First-principles data

Crystal & Symmetry & System & Method & Result & observed \\
\hline
MnFe$_{2}$CoGe$_{2}$ & No. 156 & - & MACE-MPA-0 (machine-learned potential) & C$_{44}$ 59.45 GPa & - \\
barium hexafluorostannate & R-3 & ε_biax = +1.5% in the (0001) plane, all other strains zero & DFT-PBE & E$_{strained}$ − E$_{unstrained}$ 1.455 meV atom⁻¹; average in-plane stress (tensile positive) 1.116 GPa & - \\
Na$_{2}$MoO$_{4}$ & No. 63 & - & optB88-vdW & calculated bandgap 4.34 eV & Na2MoO4 (Fd-3m): optical gap = 4.57 eV (absorption edge from [F(R)hv]^2 plot, UV-Vis diffuse reflectance) \\
LiNiO2 & P4/mmm & - & DFT-PBEsol & DOS near E$_{F}$ (about ±0.2 eV) 0.688 states/eV per atom; avg. Fermi velocity v$_{F}$ 3.542 10⁵ m/s; Hill shear modulus 100.2 GPa; VRH Young's modulus 256.2 GPa; C$_{11}$ 269.8 GPa; C$_{12}$ 161.4 GPa & - \\
Ag$_{4}$InBi & No. 187 & - & MACE-MPA-0 (machine-learned potential) & lowest zone-center optical phonon frequency (negative if imaginary) -27.48 cm^-1 & - \\
VW$_{2}$NbS$_{8}$ & No. 25 & -1.6% biaxial strain in the (010) plane & r2SCAN+D3(BJ)-ATM & DOS near E$_{F}$ (about ±0.4 eV) 0.178 states/eV per atom; spin polarisation near the Fermi level -28.44 %; largest local spin magnetic moment μ$_{spin}$ 1.000 Bohr magnetons & - \\
Pd$_{4}$GeSi & No. 187 & at 6 GPa & DFT-PBE & lattice constant a 4.225 Å; cell parameter along the c axis 5.576 Å; crystal density 10.14 g/cm^3; mean nearest-neighbour distance 2.543 Å & - \\
CsNaCd$_{8}$P$_{6}$ & No. 47 & - & DFT-PBE & volume 25.9 A^3/atom & - \\